| compound | symmetry | system | functional | remark | computed electronic band gap [eV] | measured |
|---|---|---|---|---|---|---|
| GaNbO4 | C2/m, monoclinic | - | HSE06 | - | 5.13 | - |
| MgZrTe2 | P6_3/mmc, hexagonal | at 1 GPa | r2SCANh | - | 0.68 | - |
| MnAu14Sn | P4/mmm, tetragonal | - | PBEsol+DMFT | - | 0.00 | - |
| Mg4CdHgS6 | P2/m, monoclinic | - | SCAN0 | - | 2.46 | - |
| Sr2PbB3P3O15 | C2, monoclinic | +2% uniaxial strain along [100] | r²SCAN | - | 5.52 | - |
| Al3B2Sb5 | I-4m2, tetragonal | -1.5% biaxial strain in the (001) plane | LDA | - | 0.19 | - |
| Pb4CdSe3Te2 | R-3m, rhombohedral | - | r²SCAN | - | 0.85 | - |
| orthorhombic GeS | - | +1.8% shear strain between [010] and [001] | HSE06 | - | 1.72 | unstrained GeS (orthorhombic, Pnma): band gap 1.65 eV (direct) |
| La2RhPdB2N2 | C222, orthorhombic | - | HSE06 | - | 0.00 | - |
| SbNO2F6 | Cmmm, orthorhombic | at 4 GPa | DD-r2SCANH | - | 9.66 | - |
| Sc4IrAg2Zn | R-3m | at 12 GPa | AM05 | - | 0.00 | - |
| BaAl2ZrO6 | R-3 | - | r²SCAN | - | 4.50 | - |
| Ti2MoPt | P4/mmm, tetragonal | - | HSE06 | - | 0.00 | - |
| PbSiC2 | Pmm2, orthorhombic | at 1 GPa | r2SCAN+rVV10 | - | 0.00 | - |
| La2GeBr2 | R-3m, rhombohedral | - | DD-r2SCANH | - | 1.03 | - |
| CSi5 | R32 | -1% biaxial strain in the (0001) plane | r²SCAN | - | 0.48 | - |
| Sn2Pb2SSe3 | P3m1, trigonal | - | HSE06 | - | 1.35 | - |
| HfPdSb | P-62m, hexagonal | - | HSEsol | - | 0.00 | - |
| GaAl5SbAs5 | Pmm2, orthorhombic | +1.5% shear strain between [100] and [010] | HSE06 | - | 1.64 | - |
| MnFe3 | Pmma | +4.5% uniaxial strain along [100], other dimensions held | PBEsol | - | 0.00 | - |
| Ni2SiO4 spinel | - | at 10 GPa | PBEsol | - | 0.78 | - |
| Li2Au2SeS | C2/m | +1% biaxial strain in the (010) plane | HSE06 | doubtful: two programs disagree under PBEsol | 1.93 | - |
| ordered HfS1.5Te0.5 | C2/m, monoclinic | +2% uniaxial strain along [010] | r2SCAN+rVV10 | - | 0.37 | - |
| CoPt3GeSi3 | Pm, monoclinic | - | PBEsol | - | 0.00 | - |